bilayer WSSe in AbA/AbA stacking with the S planes facing (bottom layer Se-W-S, top layer S-W-Se, read upward), under -4% biaxial strain, stacking listed bottom to top, anions in uppercase
functional: HSE06-D3(BJ) on r²SCAN+rVV10 geometries
remark: not checked against measurements; sensitive to the layer spacing, which this method didn't relax
relative stacking energy (AbA BcB set to zero): 122.59 meV per unit cell

bilayer of H-MoSTe (S-Mo-Te from the bottom) on H-MoSTe (Te-Mo-S from the bottom) with its upper layer shifted 5/12 of the cell's long diagonal from AbA AbA stacking, sites lettered from the bottom, anions in capitals, AbA BcB is at 1/3
functional: r²SCAN+rVV10
remark: not checked against measurements
relative stacking energy (AbA BcB set to zero): 10.14 meV per unit cell
vdW gap d_vdW (atomic plane to atomic plane): 3.056 Å
electrostatic potential of the top vacuum region relative to the bottom one: -51.8 mV